Simulation summary

formula	space group	system	method	result
Tl2Ga2SeTe3	Fmm2	+2% biaxial strain in (100), no Poisson relaxation	LDA	calculated bandgap energy 0.19 eV
HfZr3O8	I-42m	-	GGA-PBE	atomic volume 11.5 A^3/atom
caesium auride	Pm-3m	-1.5% [111] uniaxial strain	r²SCAN	directional harmonic mean hole mass ⟨1/m_h*⟩⁻¹ 0.136 m₀
LiBe2SiGe	P4/nmm	under biaxial strain of -1.5% in the (001) plane	LDA	ΔE vs. the undeformed cell 3.760 meV/atom; ⟨σ_∥⟩ (tension positive) -2.958 GPa